First-principles data

crystal; case; functional; mean partial charge from Bader analysis on the oxygen attached to it before momentum transfer [e]
initially bare MgO(100), then modified (O replaced by 2 F: 0.7 per nm²); recoil ejection of MgF2 from the surface, kick along the outward normal to the group MgF2 as a whole with ligands that it shared with its neighbours, which has 4 Mg-O and 5 F-Mg bonds to the surface and whose Mg lies 1.41 Å below the highest atom, 1.41 nm² cell at 0 K; r2SCAN; -1.66